Computed values

the study of a defect (r2SCAN, along one configuration coordinate) predicts that a B_N center in c-BN has a width of the defect's emission band at half its height, at 300 K of 0.71 eV and a defect's Huang-Rhys factor of 5.1.
the study of a defect (r2SCAN, along one configuration coordinate) predicts that a Sb_Ti center in Zr3TiO8 (I-42m) has a width of the defect's emission band at half its height, at 300 K of 0.65 eV and a defect's Huang-Rhys factor of 16.0.
the study of a defect (r2SCAN+rVV10, along one configuration coordinate) predicts that a Ti_V center in V2O5 (C2/m) has a width of the defect's emission band at half its height, at 300 K of 0.73 eV and a defect's Huang-Rhys factor of 14.3.
the study of a defect (r2SCAN+rVV10, along one configuration coordinate) predicts that an Ag_In center in In3AlAs4 (P-43m) has a width of the defect's emission band at half its height, at 300 K of 0.16 eV.